With GFN1-xTB (tight binding), we obtain for CSi2 (space group C2/m) (-2.4% (100) biaxial strain, out-of-plane dimension fixed) a density of states at the Fermi energy of 0.129 states/eV per atom, a strain energy per atom of 18.27 meV per atom and an average in-plane normal stress (+ tensile, − compressive) of -8.852 GPa.